According to rev-vdW-DF2, CH₂C(CH₂)N* dissociation to CH₂CN* and CH₂* on Ni–Si-terminated NiSi(111) with an adlayer of 2.6 Ni atoms nm⁻² (A = 1.16 nm²) (remark: not checked against measurements) has a reaction energy (each species adsorbed separately) of 0.24 eV.
According to rev-vdW-DF2, the reaction CoCp(CO)* → Co(CO)* + (Cp)* on Co/Si-terminated CoSi2(110) (remark: this method puts whole depositions too far uphill) has a reaction energy (each species adsorbed separately) of -0.75 eV.
According to RPBE//rev-vdW-DF2, the reaction Al(CH3CH(CH2)CH3)I2* → Al(CH3CH(CH2)CH3)I* + I* on Al/Cu-terminated η2-CuAl(001) (axes b < c < a) (remark: this method puts whole depositions too far uphill) has a reaction energy (each species adsorbed separately) of 0.07 eV.
According to RPBE//r2SCAN+rVV10, the etch step *AsH2 + *AsH → *As + AsH3(g) (AsH3 forming from AsH2 and a neighbouring AsH; once the site has reacted with 3 HBr) on bare GaAs(110) (1.35 nm² cell) (remark: not checked against measurements; the initial surface may have a lower form; the product's form varies between like surfaces) has a reaction energy (to the separated products) of 0.63 eV and a reaction energy (to the adsorbed products, before desorption) of 0.36 eV.
According to optB88-vdW//rev-vdW-DF2, the reaction CH2CH* + O* → C2H2* + OH* on Rh(100) (remark: not checked against measurements) has a reaction energy (each species adsorbed separately) of -0.66 eV.
At the rev-vdW-DF2 level, the reaction Si3H8* → SiH3SiH2SiH2* + H* on Si-terminated NiSi2(111) precovered with 5.2 CH2CHCH2 per nm² (1.15 nm² cell) (remark: not checked against measurements; the surface itself rearranges; the layer has a lower arrangement that the search missed; the search may have missed a lower arrangement of the layer) shows a reaction energy (each species adsorbed separately) of -0.15 eV.
At the PBE0-D3(BJ) on r2SCAN+rVV10 geometries level, the reaction As-Se + HF → As-F + H-Se of one molecule with one As-Se bond in amorphous-phase As₂Se₃ (3 typical bonds, averaged) (remark: the same calculation in r2SCAN+rVV10 missed its lab check on reaction energies; a learned potential made the glass) shows a reaction energy (from the free gas and the empty glass, negative if favourable) of 0.53 eV.
At the rev-vdW-DF2 level, the reaction SiHCl3* → SiHCl2* + Cl* on Si-terminated IrSi(011) (axes b < a < c) precovered with 7.6 Si per nm² (1.57 nm² cell) (remark: not checked against measurements; the surface itself rearranges; a pose with a barely broken bond is lower; an adsorbed state may be short-lived) shows a reaction energy (each species adsorbed separately) of -0.98 eV.
At the rev-vdW-DF2 level, the reaction Al(CH3CH(CH2)CH3)2(MeCp)* → Al(CH3CH(CH2)CH3)(MeCp)* + CH3CH(CH2)CH3* on Al-terminated D023-ZrAl3(110) (remark: this method puts whole depositions too far uphill) shows a reaction energy (each species adsorbed separately) of -0.56 eV.
According to r2SCAN+rVV10, the etch step *AsH + HF(g) → F (on 1 In) + *AsH-H (HF splitting its H-F bond; once the site has reacted with 1 HF) on bare InAs(110) (1.57 nm² cell) (remark: not checked against measurements; the product is barely a minimum) has a reaction energy (from the separated reactants to the product) of -0.06 eV.
According to optB88-vdW//rev-vdW-DF2, the dissociation of adsorbed N₂H₄ into 2 adsorbed NH₂ on Mo(321) with 12.6 preadsorbed NH per nm² (A = 1.11 nm²) (remark: not checked against measurements) has a reaction energy (each species adsorbed separately) of -3.94 eV.
At the optB88-vdW//rev-vdW-DF2 level, the reaction Hf(cyclo[CCHCHCHCH])Cl* → Hf(cyclo[CCHCHCHCH])* + Cl* on Hf/N-terminated HfN(100) (remark: this method puts whole depositions too far uphill) shows a reaction energy (each species adsorbed separately) of 0.90 eV.
According to RPBE//rev-vdW-DF2, the reaction Co(tmeda)Cl2* + BH2* → Co(tmeda)Cl* + BH2Cl* on Co(0001) (tmeda: tetramethylethylenediamine) (remark: this method puts whole depositions too far uphill; a bond is so stretched that an adsorbate may be little more than its pieces; a pose with a barely broken bond is lower) has a reaction energy (each species adsorbed separately) of 0.20 eV.
According to ωB97M-V//r2SCAN+rVV10, the ligand transfer F* + AlCl2(CH3) → Cl* + AlFCl(CH3), which hands Cl to a top Al atom (originally bonded to 3 O and 3 F) on fluorinated alpha-Al₂O₃(0001), 15.3 F/nm² (cell area 1.37 nm²) (remark: not checked against measurements; a surface atom is also pulled from its site; the product has a lower form) has a reaction energy (from the separated reactants to the separated products) of 2.50 eV and a desorption energy of the gaseous product of 1.79 eV.
According to r2SCAN+rVV10//rev-vdW-DF2, the reaction Ti(CH₃)Cl* → TiCl* + CH₃* on Si/Ti-terminated C54-TiSi₂(131) (axes a < b < c) (remark: this method puts whole depositions too far uphill) has a reaction energy (each species adsorbed separately) of 0.85 eV.
At the r2SCAN+rVV10//rev-vdW-DF2 level, the bond scission of adsorbed PF₂ that gives PF* and F* on platinum (111) (remark: not checked against measurements) shows a reaction energy (each species adsorbed separately) of 0.87 eV.
According to rev-vdW-DF2, SiClCH₃(ads) → SiCH₃(ads) + Cl(ads) on tetragonal MoSi₂(110) (Mo/Si termination) (remark: not checked against measurements) has a reaction energy (each species adsorbed separately) of -0.30 eV.
At the r2SCAN on r2SCAN+rVV10 geometries level, the reaction Si-O + NH3 → Si-NH2 + H-O of one molecule with one Si-O bond in borosilicate glass with four B to 15 Si (modelled as Si30B8O72) (at one 1.61 Å bond picked as typical, with the attacked Si bonded to 4 O, and the leaving O to 2 Si at an angle of 148° to the bond) (remark: the same calculation in r2SCAN+rVV10 missed its lab check on reaction energies; the glass is a bond-switching model) shows a reaction energy (from the free gas and the empty glass, negative if favourable) of 1.33 eV.
At the rev-vdW-DF2 level, the reaction Hf(CH3O)(CH3)* → Hf(CH3O)* + CH3* on Si-terminated HfSi(210) (axes b < c < a) (remark: this method puts whole depositions too far uphill) shows a reaction energy (each species adsorbed separately) of 1.08 eV.
At the r2SCAN+rVV10 level, the ligand transfer F* + AlCl(CH3)2 → CH3* + AlFCl(CH3), which hands CH3 to a top In atom (originally bonded to 6 F; already with 2 CH3 in place of as many F) on InF3(01-12) (1.17 nm² cell) (remark: not checked against measurements; other bonds change too) shows a reaction energy (from the separated reactants to the separated products) of 0.26 eV, a reaction energy (from the separated reactants to the adsorbed products, before desorption) of -2.80 eV and a desorption energy of the gaseous product of 3.06 eV.
According to rev-vdW-DF2 on r2SCAN+rVV10 geometries, the reaction S-S + NH3 → S-NH2 + H-S of one molecule with one S-S bond in amorphous GeS2 (lowest found in a search over such bonds) (remark: the same calculation in r2SCAN+rVV10 missed its lab check on reaction energies; a learned potential made the glass) has a reaction energy (from the free gas and the empty glass, negative if favourable) of -0.31 eV.
According to rev-vdW-DF2//r2SCAN+rVV10, the etch step ClF3(g) → ClF2 (on a further N) + F (on the site's own Si), with none of the surface's bonds parted (the first reaction of ClF3 near the Si-N back bond of (*N)SiF3; once the site has reacted with 2 HF) on amorphous Si₃N₄ terminated with 4.3 F atoms and 4.3 NH groups per nm² (one Si whose initial neighbour distances are F 1.57, F 1.58, F 1.58, N 1.67 Å, in a 1.16 nm² cell) (remark: not checked against measurements; its edge-sharing tetrahedra may be unusually reactive; one patch of a glass that a learned potential made; one site of one small amorphous model; the product is barely a minimum; the surface is metastable, as it has a lower form) has a reaction energy (from the separated reactants to the product) of -1.13 eV.
According to optB88-vdW//rev-vdW-DF2, the reaction CHCOH* → CCOH* + H* on Al/Ru-terminated RuAl(110) (remark: not checked against measurements) has a reaction energy (each species adsorbed separately) of 0.30 eV.
According to rev-vdW-DF2, the splitting of surface-bound AlH(N(CH₃)₂) into surface-bound AlH and N(CH₃)₂ fragments on the Al-terminated (100) face of NiAl (remark: this method puts whole depositions too far uphill) has a reaction energy (each species adsorbed separately) of -0.25 eV.
At the rev-vdW-DF2 level, the elementary step CH₃CCHCCH₃* → CH₃CCHCCH₂* + H* on the Al/Cu-terminated θ-CuAl₂(101) surface (remark: not checked against measurements; the surface itself rearranges) shows a reaction energy (each species adsorbed separately) of 0.06 eV.
According to optB88-vdW//rev-vdW-DF2, the reaction Al(CH3)* → Al* + CH3* on Al/Rh-terminated RhAl(110) precovered with 5.9 P per nm² (A = 1.01 nm²) (remark: this method puts whole depositions too far uphill; the surface itself rearranges) has a reaction energy (each species adsorbed separately) of 0.17 eV.
According to r2SCAN+rVV10//rev-vdW-DF2, HCHO* → HCO* + H* on Ru(0001) with 2.9 trimethylenemethane units per nm² preadsorbed (1.02 nm² cell, tmm: trimethylenemethane) (remark: not checked against measurements; an adsorbed state may be short-lived) has a reaction energy (each species adsorbed separately) of -0.27 eV.
At the rev-vdW-DF2//r2SCAN+rVV10 level, the etch step *Ni + *OH + HF(g) → *Ni-F + H2O(g) (HF turning OH into H2O; once the site has reacted with 1 HF) on bare NiO(100) (1.38 nm² cell) (remark: not checked against measurements; no Hubbard U; other bonds change too) shows a reaction energy (from the separated reactants to the separated products, at the best site found) of 0.16 eV.
At the r2SCAN+rVV10 level, the reaction N2H4(g) + CH3* → N2H3* + CH4(g) (exchange with a surface group; the molecule's H atom bonds to the surface group's C atom, and the rest of the molecule stays on the surface) at a surface In atom on otherwise hydrogen-covered InN(0001) surface (0.75 ML H coverage, H on an adjacent In, 1.30 nm² surface cell) (remark: not checked against measurements; its electronic state is in doubt) shows a reaction energy (from the separated reactants to the separated products) of -0.58 eV and a desorption energy of the gaseous product of 0.18 eV.
At the RPBE//r2SCAN+rVV10 level, the etch step *GaCl + *N + HF(g) + HF(g) → *GaCl-F + *N-H + HF(g), where F is shared with Ga and Ga (HF splitting its H-F bond over GaCl and N, with a second HF as the proton's relay) on GaN(0001) at θ(Cl) = 0.75 ML with respect to top-layer Ga (starting geometry around one N atom: N-Ga bonds of 1.93, 1.94, 1.95 and 1.98 Å, in a cell of 1.05 nm²) (remark: not checked against measurements; other bonds change too; the polar slab has an unscreened field; the product isn't quite the equation's) shows a reaction energy (from the separated reactants to the separated products) of 1.51 eV and a reaction energy (from the separated reactants to the adsorbed products, before desorption) of 1.89 eV.
At the r2SCAN+rVV10//rev-vdW-DF2 level, Ni(N,N,N',N'-tetramethylethylenediamine)Cl₂* + Si* → Ni(N,N,N',N'-tetramethylethylenediamine)Cl* + SiCl* on Ni(111) (tmeda: tetramethylethylenediamine) (remark: this method puts whole depositions too far uphill) shows a reaction energy (each species adsorbed separately) of -0.93 eV.
According to r2SCAN+rVV10//rev-vdW-DF2, the reaction Al(C2H5)(acac)* → Al(acac)* + C2H5* on Al-terminated Ni2Al3(10-11) (acac: acetylacetonate) (remark: this method puts whole depositions too far uphill) has a reaction energy (each species adsorbed separately) of 0.42 eV.